Calculated properties

Crystal, Method, Remark, Cahill-Pohl minimum thermal conductivity at 300 K [W/(m K)], Cahill-Pohl minimum thermal conductivity at high temperature [W/(m K)], Longitudinal speed of sound [km/s], Transverse speed of sound [km/s]
glassy 56ZnO·31.1GeO₂·9.3MgO·3.6Ga₂O₃, r2SCAN+rVV10, a learned potential made the glass, 0.96, 1.1, 5.07, 2.59